DFT results

Crystal, Symmetry, Case, Method, Remark, Result
baddeleyite (ZrO2), -, "As incorporated on the O sublattice, charge +2, spin 1/2, on the O site with 3 Zr at a mean 2.09 Å, about C1 symmetry, nucleus: O with 3 Zr at 2.10 to 2.23 Å and 1 As at 2.28 Å, 2.28 Å from the atom with the most spin", r²SCAN on HSE06 geometries, "this charge is never the stable one; the sign means little, as η is near 1", ¹⁷O quadrupole coupling constant 1.96 MHz
monoclinic HfO2, P21/c, "Cu on Hf's site, charge +1, spin 1, about C1 symmetry, nucleus: O with 2 Hf at 2.06 to 2.09 Å and 1 O at 2.30 Å, 2.71 Å from the atom with the most spin", r²SCAN on HSE06 geometries, "a lower, rearranged state exists; the ground state is unsure", ¹⁷O quadrupole coupling constant -11.3 MHz; integrated spin magnetization in the atom's Voronoi volume 0.699 electrons
rutile SnO2, P42/mnm, "interstitial O, charge +1, spin 1/2, about C1 symmetry, nucleus: O with 1 O at 1.31 Å and 2 Sn at 2.09 to 2.34 Å, part of the defect and with the most spin, mean of 2 alike", PBEsol on HSE06 geometries, "the sign means little, as η is near 1", ¹⁷O quadrupole coupling constant -13.2 MHz
quartz (SiO2), "P3_221, trigonal", "Nb incorporated on the Si sublattice, charge -1, spin 1, about C2 symmetry, nucleus: O with 2 Si at 1.60 to 1.63 Å, 3.52 Å from the atom with the most spin, mean of 2 alike", r²SCAN on HSE06 geometries, -, ¹⁷O quadrupole coupling constant -5.08 MHz; integrated spin magnetization in the atom's Voronoi volume 0.013 electrons
tetragonal TiSrO3, "I4/mcm, tetragonal", "Al incorporated on the Ti sublattice, charge 0, spin 1/2, about C1 symmetry, nucleus: O with 1 Al at 1.90 Å, 1 Ti at 1.96 Å and 4 Sr at 2.75 to 2.78 Å, 2.61 Å from the atom with the most spin", r²SCAN on HSE06 geometries, "this charge is never the stable one; some of the distortion may be the host's own; the sign means little, as η is near 1", ¹⁷O quadrupole coupling constant 2.10 MHz
beta-Ga2O3, C2/m, "P on O's site, charge +2, spin 1/2, on the O site with 3 Ga at a mean 1.91 Å, about C1 symmetry, nucleus: O with 3 Ga at 1.85 to 1.95 Å, 2.76 Å from the atom with the most spin", r²SCAN on HSE06 geometries, this charge is never the stable one, ¹⁷O quadrupole coupling constant 4.61 MHz; integrated spin magnetization in the atom's Voronoi volume 0.047 electrons
rutile GeO2, "P4_2/mnm, tetragonal", "pair made of a Ge monovacancy and H in an interstitial position, charge -2, spin 1/2, about Cs symmetry, nucleus: O with 2 Ge at 1.78 Å, 2.79 Å from the atom with the most spin, mean of 2 alike", DD-PBE0 on HSE06 geometries, "the sign means little, as η is near 1", ¹⁷O quadrupole coupling constant -6.75 MHz
ZnGaInO4, "P2/m, monoclinic", "pair made of Al incorporated on the Ga sublattice and F in an interstitial position, Ga and Zn ordered in rows, charge +2, spin 3/2, about C1 symmetry, nucleus: O with 1 Ga at 1.85 Å and 1 Al at 1.96 Å, with the most spin", r²SCAN on HSE06 geometries, -, ¹⁷O quadrupole coupling constant -9.31 MHz; integrated spin magnetization in the atom's Voronoi volume 0.614 electrons
sinoite (Si2N2O), -, "O monovacancy, charge +1, spin 1/2, about Cs symmetry, nucleus: O with 2 Si at 1.62 to 1.63 Å, 3.62 Å from the atom with the most spin, mean of 2 alike", r²SCAN on HSE06 geometries, this charge is never the stable one, ¹⁷O quadrupole coupling constant -5.14 MHz; integrated spin magnetization in the atom's Voronoi volume 0.003 electrons
alpha-Al2O3, -, "In incorporated on the Al sublattice, charge +1, spin 1/2, about C1 symmetry, nucleus: O with 3 Al at 1.88 to 1.97 Å and 1 In at 2.16 Å, 2.71 Å from the atom with the most spin", r²SCAN on HSE06 geometries, -, ¹⁷O quadrupole coupling constant 2.61 MHz; integrated spin magnetization in the atom's Voronoi volume 0.024 electrons
wurtzite ZnO, P63mc, "Au on Zn's site, charge 0, spin 1/2, about Cs symmetry, nucleus: O with 3 Zn at 1.97 to 1.98 Å and 1 Au at 2.25 Å, 2.25 Å from the atom with the most spin", r²SCAN on HSE06 geometries, -, ¹⁷O quadrupole coupling constant -3.83 MHz; integrated spin magnetization in the atom's Voronoi volume 0.215 electrons
c-In2O3, -, "Co incorporated on the In sublattice, charge 0, spin 2, on the In site with 6 O at a mean 2.18 Å, about S6 symmetry, nucleus: O with 1 Co at 2.06 Å and 3 In at 2.16 to 2.23 Å, 2.06 Å from the atom with the most spin, mean of 6 alike", DD-PBE0 on HSE06 geometries, "the sign means little, as η is near 1", ¹⁷O quadrupole coupling constant 1.67 MHz
ordered Hf0.5Zr0.5O2, "Pc, monoclinic", "pair made of the O self-interstitial and the O self-interstitial, polar orthorhombic phase, Hf and Zr in alternate (001) planes, charge -1, spin 1/2, about C1 symmetry, nucleus: O with 1 O at 2.01 Å, 2 Zr at 2.06 to 2.10 Å and 1 Hf at 2.31 Å, part of the defect, 2.01 Å from the atom with the most spin", r²SCAN on HSE06 geometries, this charge is never the stable one, ¹⁷O quadrupole coupling constant -5.77 MHz; integrated spin magnetization in the atom's Voronoi volume 0.367 electrons
anatase (TiO2), -, "Al incorporated on the Ti sublattice, charge +1, spin 1, about Cs symmetry, nucleus: O with 1 Al at 1.87 Å and 2 Ti at 1.88 to 2.04 Å, 2.65 Å from the atom with the most spin, mean of 2 alike", r²SCAN on HSE06 geometries, "a lower, rearranged state exists", ¹⁷O quadrupole coupling constant -1.37 MHz; integrated spin magnetization in the atom's Voronoi volume 0.061 electrons